DFT results

vdW-DF-cx predicts that VMo₃Te₅S₃ (space group Pm) has a calculated band gap of 0.0 eV.
rev-vdW-DF2 gives orthorhombic TlI an energy of formation of -0.9 eV per atom. In the lab, it shows a formation enthalpy of -123.8 kJ/mol (298 K).
PET-OMat-S (machine-learned potential) predicts that ordered Cd₀.₂₅Mg₀.₂₅Zn₀.₅S₀.₅Se₀.₅ (space group P2) has an energy of formation of -0.9 eV per atom.
PBEsol predicts that the (0001) surface of Li2MnO2 (space group P-3m1) (5.2 Å film) has a mean distance to the nearest neighbour of 1.993 Å, a distance between the film's outermost nuclei of 3.815 Å and a shortest distance between two atoms of 1.933 Å.
SevenNet-l3i5 (machine-learned potential) gives In₃P₂As (space group I4̄m2) a bulk modulus of 55 GPa.
LDA gives a (0001) film of Pb3Sn (about 11 Å thick) a density of states within about 0.2 eV of the Fermi level of 0.556 states/eV per atom.
HSE06@PBE gives ordered AlAs₀.₅Sb₀.₅ (112̄0) (space group R3m) (8.5 Å film) an electron affinity of 3.9 eV.
PBE gives BiAs (112̄0) (space group R3m) (12.6 Å film) (remark: doubtful: the gap is so narrow that the bands may be crossed or inverted) a calculated band gap of 0.1 eV.
PBEsol gives a (001)-oriented surface of VO₂(R) (7.1 Å film) (remark: doubtful: it includes the strain energy of another functional's geometry) a surface energy of 1.4 J/m².
LDA predicts that ScGaO₃ (001) (space group C2/m) (5.9 Å film) has an electron affinity of 4.5 eV.
MACE-MPA-0+D3(BJ) (machine-learned potential) predicts that ordered In₀.₂Ga₀.₄Al₀.₄Sb (112̄0) (space group R3m) (4.5 Å film) has a surface energy of 0.6 J/m².
PBE predicts that ordered Ba₀.₇₅Sr₀.₂₅MnO₃ (space group P3̄m1) (remark: not the ground state) has a density of 5.851 g/cm³, a mean distance to the nearest neighbour of 2.110 Å, a lattice constant a of 5.662 Å, a lattice constant c of 9.316 Å, a mean distance from Sr to its 12 nearest neighbours of 2.891 Å and a mean distance from Ba to its 12 nearest neighbours of 2.862 Å.
optB88-vdW predicts that a neutral S-on-Se antisite defect (SSe) (site 2 of 2) in ordered PtS₀.₅SeTe₀.₅ (space group P3m1) (24-atom cell) has a density of states within about 0.4 eV of the Fermi level of 0.270 states/eV per atom.
PBE predicts that a substitutional Ge impurity at the In site (GeIn) in ordered Sc₀.₂₅In₀.₂₅Al₀.₅N (space group I4̄) (1 in 4) has a calculated widest gap near the Fermi level of 2.263 eV and a calculated gap between filled and empty levels of 0.000 eV.
EAM (force field) predicts that Fe₂CoAl (space group P4/mmm) (remark: doubtful: it relaxed to a cell whose proportions differ from the given one's by over 8%) has a lowest optical phonon at the zone centre (negative if imaginary) of 188.3 cm⁻¹.
LDA gives ScS (space group Immm) (under -0.75% of biaxial strain in the (110) plane) a density of states within about 0.4 eV of the Fermi level of 0.506 states/eV per atom.
PBEsol gives Ga3Al2NP4 (space group R3m) an energy of formation of -0.4 eV per atom.
PET-OMat-S (machine-learned potential) gives TiB (001) (space group Pnma) (6.8 Å film) a surface energy of 2.9 J/m².
PBEsol predicts that delafossite PtCoO₂ (112̄0) (5.6 Å film) has a work function of 4.9 eV.
SevenNet-l3i5 (machine-learned potential) predicts that Fe₃Rh₃SiGe₂ (space group P6̄) has an elastic Debye temperature of 306.2 K.
PBE+D3(BJ) gives t-Te (0001) (9.9 Å film) a work function of 4.4 eV. Experiment gives Te (P3121) a work function of 4.8 eV (approximate value).
AM05 predicts that a (112̄0)-oriented film of TiS (about 11 Å thick, with Te for the outermost S) has a net moment of 0.1 μB per atom.
PBE predicts that a neutral Zr-on-Hf antisite defect (ZrHf) (site 2 of 2) in ordered Hf₀.₇₅Zr₀.₂₅O₂ (space group I4̄2m) (24-atom cell, from the pure elements) (remark: doubtful: it includes the strain energy of another functional's geometry) has a defect formation energy of 0.3 eV.
r2SCAN predicts that the (110) surface of B2 CoAl (space group Pm-3m) (4.0 Å film) (remark: doubtful: it includes the strain energy of another functional's geometry) has a surface energy of 2.6 J/m².
PBE+D3(BJ) gives an isolated sheet of 3R-MoS₂ (4 layers) a cleavage energy of 0.6 J/m².
PBEsol predicts that WMnAs (100) (space group P4/nmm) (9.4 Å film) (remark: doubtful) has a work function of 4.8 eV.
LDA gives ordered Mg₀.₂₅Cd₀.₂₅Zn₀.₅O (space group Amm2) (remark: doubtful: it includes the strain energy of another functional's geometry) an energy of mixing from MgZnO2 and CdZnO2 in the Cmmm structure of 14.78 meV/atom.
PBEsol gives 4H hexagonal Ag (101̄0) (7.6 Å film) a calculated band gap of 0.0 eV. In experiments on bulk Ag (Fm-3m), the band gap is 0 eV (a metal, no gap).
rev-vdW-DF2 gives an isolated sheet of SnZrF₆ (space group P2/c) (1 layer) an ionization potential of 7.1 eV.
PBEsol gives ordered Hf₀.₈Zr₀.₂N (space group R3̄m) a lattice constant a of 3.184 Å and a lattice constant c of 39.02 Å.
PET-OMat-S (machine-learned potential) gives a neutral Ag-on-Al antisite in Cs2AgAlCl6 (space group Fm-3m) (40-atom cell, from the pure elements) a defect formation energy of 4.3 eV.
MACE-MPA-0 (machine-learned potential) gives ordered In₀.₄Ga₀.₆As (100) (space group Imm2) (6.3 Å film) a surface energy of 0.5 J/m².